Calculated properties

the reaction AlCl* → Al* + Cl* on Al/Rh-terminated RhAl(110) precovered with 8.9 O per nm², 1.01 nm² cell
functional: optB88-vdW//rev-vdW-DF2
remark: the same calculation in rev-vdW-DF2 missed its lab check on clean surfaces' barriers; the surface itself rearranges; the saddle has no imaginary mode on a rigid slab; the layer rearranges into a higher form than its reference, and a lower one may exist; may include a further rebuilding of the surface
reverse activation barrier from the separately adsorbed products: 0.94 eV

decomposition of surface-bound CH₃CH₂I to surface-bound CH₂CH₂I and H on Ru(0001) with 2.9 coadsorbed CH₂CHCH₂ per nm², supercell area of 1.02 nm²
functional: optB88-vdW//rev-vdW-DF2
remark: the same calculation in rev-vdW-DF2 missed its lab check on clean surfaces' barriers; an adsorbed state may be short-lived
reverse activation barrier from the separately adsorbed products: 0.44 eV

decomposition of surface-bound SiH₄ to surface-bound SiH₃ and H on Mo(110) with 2.7 coadsorbed N(CH₃)₂ per nm², supercell area of 1.12 nm²
functional: r2SCAN+rVV10//rev-vdW-DF2
remark: the same calculation in rev-vdW-DF2 missed its lab check on clean surfaces' barriers
reverse activation barrier from the separately adsorbed products: 0.49 eV
apparent activation energy relative to the gas-phase reactant: -2.86 eV

the reaction SiH3SiH2* → SiH3* + SiH2* on Si-terminated Mo3Si(110) precovered with 4.4 Cl per nm², 1.35 nm² cell
functional: optB88-vdW//rev-vdW-DF2
remark: the same calculation in rev-vdW-DF2 missed its lab check on clean surfaces' barriers
reverse activation barrier from the separately adsorbed products: 0.78 eV
transition-state destabilization relative to the clean surface, both energies referenced to the gas (positive = less stable): -0.23 eV

decomposition of surface-bound HCHO to surface-bound HCO and H on Rh(111) with 9.9 coadsorbed CO per nm², supercell area of 1.01 nm²
functional: RPBE//rev-vdW-DF2
remark: the barrier may be too high, as the path starts above the reactants' lowest state
reverse activation barrier from the separately adsorbed products: 0.83 eV
transition-state destabilization relative to the clean surface, both energies referenced to the gas (positive = less stable): 1.21 eV

reaction Ir(cyclo[CCH2CH2CHCHCH2CH2CH])(MeCp)* → Ir(MeCp)* + cyclo[CCH2CH2CHCHCH2CH2CH]* on Ir(111) precovered with 3.7 N per nm², supercell area of 1.61 nm²
functional: optB88-vdW//rev-vdW-DF2
remark: the same calculation in rev-vdW-DF2 missed its lab check on clean surfaces' barriers; DFT didn't follow the whole path
reverse activation barrier from the separately adsorbed products: 2.13 eV

splitting of surface-bound SiH₄ into adsorbed SiH₃ and one hydrogen adatom on the silicon-terminated (112) face of tetragonal WSi₂ precovered with 14.5 oxygen atoms per square nanometer, supercell area of 1.24 nm²
functional: r2SCAN+rVV10//rev-vdW-DF2
remark: the same calculation in rev-vdW-DF2 missed its lab check on clean surfaces' barriers; the surface itself rearranges; the layer rearranges into a lower form than its reference; the layer has a lower arrangement that the search missed; the barrier may be too high, as the path starts above the reactants' lowest state; the layer rearranges into a higher form than its reference, and a lower one may exist; may include a further rebuilding of the surface
reverse activation barrier from the separately adsorbed products: 2.56 eV